Simulation summary

Sc5Ge3 [P63/mcm] | PBEsol | incompressibility: 92 GPa